DFT results

When Si3H8* → SiH3SiH2SiH2* + H* on F-precovered, Si-terminated TaSi2(10-12) (15.7 F/nm²) (slab area 1.53 × 10⁻¹⁴ cm² per cell) is calculated with rev-vdW-DF2 (remark: this method missed its lab check on clean surfaces' barriers; the surface itself rearranges; the layer rearranges into a lower form than its reference; an adsorbed state may be short-lived; it may split as it lands; the layer has a lower arrangement that the search missed; counts from the reactant's rearranged layer; the search may have missed a lower arrangement of the layer; may include a further rebuilding of the surface), the forward barrier E_a,fwd, referenced to the adsorbed reactant is 0.85 eV. When the reaction Ru(tmm)* → Ru* + tmm* on Al/Ru-terminated RuAl(110) (tmm: trimethylenemethane) is calculated with optB88-vdW//rev-vdW-DF2 (remark: the same calculation in rev-vdW-DF2 missed its lab check), the forward barrier E_a,fwd, referenced to the adsorbed reactant is 0.81 eV. We ran rev-vdW-DF2 on the reaction Ni(CO)4* → Ni(CO)3* + CO* on Si-terminated NiSi2(111) precovered with 5.2 CH3 per nm² (1.15 nm² cell) (remark: this method missed its lab check on clean surfaces' barriers) and found that its forward barrier E_a,fwd, referenced to the adsorbed reactant is 0.55 eV. When CHCHCHC* → CCHCHC* + H* on the Al-terminated Ni2Al3(10-11) surface is calculated with rev-vdW-DF2 (remark: this method missed its lab check), the forward barrier E_a,fwd, referenced to the adsorbed reactant is 1.67 eV. When the reaction Rh(CH2CHCH2)3* → Rh(CH2CHCH2)2* + CH2CHCH2* on Rh(111) precovered with 3.8 NH per nm² (1.57 nm² cell) is calculated with r2SCAN+rVV10//rev-vdW-DF2 (remark: the same calculation in rev-vdW-DF2 missed its lab check on clean surfaces' barriers; only an estimate, as no saddle converged; the slab's lower magnetic state isn't used), the forward barrier E_a,fwd, referenced to the adsorbed reactant is 0.65 eV. We ran optB88-vdW//rev-vdW-DF2 on the reaction CoCp(CO)2* → CoCp(CO)* + CO* on Co/Si-terminated CoSi2(110) (remark: the same calculation in rev-vdW-DF2 missed its lab check; it probably has a faster way to split) and found that its forward barrier E_a,fwd, referenced to the adsorbed reactant is 0.33 eV and its TS energy vs. gas-phase reactant is -1.49 eV. When the reaction Al(CH3)3* → Al(CH3)2* + CH3* on Al-terminated Al3Ta(110) precovered with 5.7 I per nm² (1.4 nm² cell) is calculated with RPBE//rev-vdW-DF2 (remark: the layer rearranges into a higher form than its reference, and a lower one may exist; it may split as it lands; only an estimate, as no saddle converged; the reactant is unbound in this method, so this means little), the forward barrier E_a,fwd, referenced to the adsorbed reactant is 0.19 eV. We ran RPBE//rev-vdW-DF2 on the bond-breaking step HCHO* → CH2* + O* on chlorine-precovered molybdenum (110), 8.9 Cl nm⁻² (slab area 1.12 × 10⁻¹⁴ cm² per cell) (remark: the layer rearranges into a higher form than its reference, and a lower one may exist; the reactant is unbound in this method, so this means little) and found that its forward barrier E_a,fwd, referenced to the adsorbed reactant is 0.61 eV.